Calculated properties

HSE06 gives Ba₈Ta₇ReO₁₆N₈ in P4mm a calculated VBM–CBM gap of 1.15 eV.
r²SCAN gives spinel magnesium indate in Fd3̄m a calculated VBM–CBM gap of 2.60 eV.
DD-r²SCANH with spin-orbit coupling gives CuCd2AlS4 in I-42m a calculated VBM–CBM gap of 2.65 eV.
an optimally tuned hybrid with spin-orbit coupling predicts that Sr₂P₂Se₆ in P2₁/c has a calculated VBM–CBM gap of 3.83 eV.
an optimally tuned hybrid with spin-orbit coupling gives K₂Ga₄O₇ in P2₁/c a calculated VBM–CBM gap of 5.70 eV.
GW (G0W0@r²SCAN) gives dizinc titanate in Imma (start: r²SCAN) a calculated VBM–CBM gap of 3.59 eV. When Zn2TiO4 (cubic inverse spinel, Fd-3m) is measured, the optical gap is 3.44 eV (direct Tauc plot, phase assigned within multiphase powder, diffuse reflectance Tauc plot).
r²SCAN predicts that Ag5GeO4 in P21/c has a calculated VBM–CBM gap of 0.97 eV.
HSE06 predicts that Sc₁₁Ga₂₀NbO₄₈ in F222 has a calculated VBM–CBM gap of 2.29 eV.
HSE06 predicts that ZnGaAsS in R3m has a calculated VBM–CBM gap of 1.98 eV.
r²SCAN predicts that Rh16W7TeO48 in Fmmm has a calculated VBM–CBM gap of 0.07 eV.
DD-r²SCANH predicts that amminetrihydridoboron in Cmc2₁ has a calculated VBM–CBM gap of 9.69 eV.
r²SCANh predicts that Ca₇SnNb₁₆O₃₂ in Cm has a calculated VBM–CBM gap of 1.71 eV.
HSE06 predicts that GdCl2 in P63/mmc has a calculated VBM–CBM gap of 1.22 eV.
HSE06 predicts that Sb4Te3Se3 in R3m has a calculated VBM–CBM gap of 0.35 eV. In the lab, Sb2Se1.5Te1.5 (alloy) shows an optical gap of 0.09 eV (optical properties).
HSE06 gives Sr2BiFeSe5 in Pnma a calculated VBM–CBM gap of 1.60 eV.
HSE06 predicts that Bi₁₆Sn₁₅WO₅₆ in P1̄ has a calculated VBM–CBM gap of 1.04 eV.